MgSn(CO3)2 [R-3]
functional: optB86b-vdW
calculated Eg: 3.70 eV

Ca5As3 [P63/mcm]
functional: r2SCAN+rVV10
D_calc: 3.40 g/cm3
decomposition energy ΔEd (compound minus competing phases): -29 meV atom⁻¹
energy of cohesion: 3.86 eV atom⁻¹
DOS at the Fermi level: 0.06 per eV per atom
experiment: density 3.42 g/cm³ (Mn5Si3 type, X-ray density)

Ta2O5 [Pmmn]
functional: r2SCAN with independent particles and HSE06's gap, at 589 nm
Δn at 589 nm (for hν < direct Eg): 0.291
sub-direct-gap refractive index n(589 nm): 2.14

scheelite-type barium molybdate(VI)
functional: r2SCAN+U
magnetic moment per atom: 0.00 μB/atom

ZrSiO4 [I41/amd], temperature: 300
functional: Boltzmann equation in r2SCAN
BTE-calculated mean phonon thermal conductivity κph at 300 K using the r²SCAN functional: 21.51 W m-1 K-1
lowest directional κL at 300 K (r2SCAN): 20.19 W m-1 K-1
maximum-to-minimum directional phonon thermal conductivity ratio at 300 K from the r²SCAN functional: 1.2
mode-averaged phonon linewidth normalized by frequency at 300 K with the r2SCAN meta-GGA: 0.9 %
relative coherence contribution to the lattice thermal conductivity at 300 K (BTE, r2SCAN): 1.67 %
experiment: thermal conductivity 6.1 W/(m K) (zircon, ceramic)

CaSbO2Cl [#63], (010)-oriented surface
functional: r2SCAN+rVV10
E_vac − E_VBM: 6.05 eV

B1 indium(III) nitride
functional: AMSET without the carriers' screening of phonons (r2SCAN's bands fitted to HSE06's, with spin-orbit coupling)
electron mobility at 900 K (AMSET): 138 cm2/V·s
(S²σ)_max (n-type, T = 900 K, AMSET): 4.6 μW/(cm K²)
AMSET thermopower at n = 10¹⁹ cm⁻³ and T = 900 K: -158 uV/K
peak n-type ZT at 900 K with an assumed lattice thermal conductivity: 0.30
μe (AMSET, 900 K, second-best axis): 138 cm2/V·s
inverse electron lifetime due to polar phonons in the impurity-free crystal at 900 K: 101.8 per ps

yttrium indium carbide Y6In2C [#225]
functional: Meep, on r2SCAN
extinction ratio of the wire grid at 365 nm: 21.6 dB
wire-grid transmission for the passed polarisation at 365 nm: 65 %

intermetallic Pd4Au [#71]
functional: DFT-r2SCAN
remark: the magnetic order is undecided
magnetic moment per atom: 0.26 μB/atom

RbAg2PO4 [I-42m]
functional: HSE06, on the structure from r2SCAN, of the electrons alone, at long wavelengths
birefringence Δn calculated with HSE06: 0.025
n (HSE06): 1.775

Ta5W [C2/m]
functional: DFT-r2SCAN
B0: 216 GPa

lanthanum gadolinium oxide La3GdO [#221], (111)-oriented surface
functional: r2SCAN+rVV10
workfunction: 3.33 eV

La2NiTiO6 [P21/m]
functional: r2SCAN+U
D_calc: 6.51 g/cm3
decomposition energy ΔEd (compound minus competing phases): 16 meV atom⁻¹

magnesium zinc titanium oxide MgZnTi2O6 [#146]
functional: DFT-HSE06
calculated smallest direct gap: 5.10 eV
D_calc: 4.56 g/cm3
decomposition energy ΔEd (compound minus competing phases): 17 meV atom⁻¹

iron cobalt boride FeCo2B [#62], (010)-oriented surface
functional: DFT-r2SCAN
surface energy σ: 2.80 J/m²

yttrium molybdenum carbide YMoC2 [#62], (100)-oriented surface
functional: DFT-PBEsol
surface energy σ: 2.22 J/m²